{"compound": "CaPbF₆", "space_group": "No. 225", "system": "P = 8 GPa", "method": "DFT (PBEsol)", "remark": "without LO-TO splitting", "highest optical phonon frequency at Γ [cm^-1]": 659}
{"compound": "MgCdS2", "space_group": "R3m", "system": "+0.5% uniaxial strain along [0001]", "method": "DFT (r2SCAN)", "remark": "without LO-TO splitting", "highest optical phonon frequency at Γ [cm^-1]": 338}
{"compound": "Mg₂YAg₃", "space_group": "No. 123", "method": "DFT (PBEsol)", "remark": "without LO-TO splitting", "highest optical phonon frequency at Γ [cm^-1]": 231}
{"compound": "ordered Rb₀.₅Na₀.₅NbO₃", "space_group": "No. 6", "method": "DFT (r2SCAN)", "remark": "without LO-TO splitting", "highest optical phonon frequency at Γ [cm^-1]": 826}
{"compound": "ZrTa₂Rh₉", "space_group": "No. 164", "system": "ε_[11-20] = -1%, uniaxial", "method": "DFT (PBEsol)", "remark": "without LO-TO splitting", "highest optical phonon frequency at Γ [cm^-1]": 259}
{"compound": "MgCoGe", "space_group": "No. 129", "system": "(001) in-plane biaxial strain of +1.5%", "method": "HISS", "remark": "without LO-TO splitting", "highest optical phonon frequency at Γ [cm^-1]": 306}
{"compound": "Ag3Tl2BiO6", "space_group": "C2/m", "method": "PET-OMAD-S (machine-learned potential)", "remark": "without LO-TO splitting", "highest optical phonon frequency at Γ [cm^-1]": 535}
{"compound": "Cu₂AgB", "space_group": "No. 160", "method": "PET-OMat-S (machine-learned potential)", "remark": "without LO-TO splitting", "highest optical phonon frequency at Γ [cm^-1]": 519}